Simulation summary

Within HSE06 ΔSCF on r²SCAN+rVV10 geometries, an F atom (in F3Si; bonded to Si; one of 3 alike) of reacted SiF4 (split into CH3F3Si (with CH3 from the slab, with no bond to the surface) and F (on Si)) on α-cristobalite SiO2(101) slab terminated by 2.4 Me3SiO and 2.4 OH groups per nm² of surface (areal coverage of 0.61 per square nanometer) (remark: not checked against measurements; one of several forms of this termination; other products may be lower) is found to have an EB(F 1s) − EB(F 1s, F bonded to Si in SiF4 gas) of -2.32 eV.
An F atom (in F4HMoO; bonded to Mo; one of 2 alike) of the adsorbed product of the step O-MoF5* + H2O → O-MoF4(OH)* + HF (earlier: MoF6 binds at O-H and loses F as HF) on hydroxylated m-HfO2(-111) with terminal and bridging OH coverages of 2.3 and 2.3 nm⁻² (areal coverage of 0.76 per square nanometer) was studied in r²SCAN ΔSCF on r²SCAN+rVV10 geometries (remark: not checked against measurements; the product may have lower forms), where its EB(F 1s) − EB(F 1s, F bonded to Mo in MoF6 gas) equals -2.73 eV, its initial-state F 1s chemical shift referenced to Mo-bonded F in the free MoF6 molecule equals -1.50 eV and its final-state component ΔE_final of the F 1s shift from F bonded to Mo in MoF6 gas equals -1.23 eV.
An F atom (bonded to Cl; one of 2 alike) of intact adsorbed ClF3 on a-Al2O3 functionalized with OH at 7.2 groups/nm² (areal coverage of 0.90 per square nanometer) was studied in HSE06 ΔSCF on r²SCAN+rVV10 geometries (remark: not checked against measurements; one small patch, and a learned potential made the glass; the surface is metastable, as it has a lower form; at best metastable, as a reacted form is lower; less sure, as electrons probably drifted into a level that the hole pulls down), where its ΔEb(F 1s) relative to the Cl-bound F site in an isolated ClF3 molecule (1.71 Å from its non-H neighbor) equals -1.33 eV.
An F atom (in a molecule with no bond to the surface; bonded to Cl; F-Cl 1.70 Å) of intact adsorbed ClF3 on Ru(0001), with a quarter layer of O in hcp hollows (2×2) (coverage 0.99 per nm²) was studied in r²SCAN ΔSCF on r²SCAN+rVV10 geometries (remark: not checked against measurements; partly dissociated, with a bond stretched by over 18%; at best metastable, as a reacted form is lower; a charge-transfer final state, so the main line may lie higher), where its F 1s core-electron binding energy (CEBE) shift vs. isolated ClF3 (F attached to Cl, 1.61 Å from the adjacent heavy atom), with the work function of the surface without adsorbate added equals -6.53 eV and its final-state (screening) part of the F 1s shift (relative to F bonded to Cl in gaseous ClF3, 1.61 Å from its heavy neighbour, after adding the adsorbate-free surface's work function) equals -4.77 eV.
An F atom (in F4S, which has no bond to the surface; bonded to S; accepting an H bond from O; one of 2 alike) of reacted SF6 (split into F4S (with no bond to the surface) and 2 × F (on Si)) on Si(100)-(2×1), with one OH and one H on each dimer, and every OH on the same side of the row (coverage 0.85 per nm²) was studied in PBEsol ΔSCF on r²SCAN+rVV10 geometries (remark: not checked against measurements; other products may be lower), where its EB(F 1s) − EB(F 1s, F bonded to S in SF6 gas) equals -4.93 eV.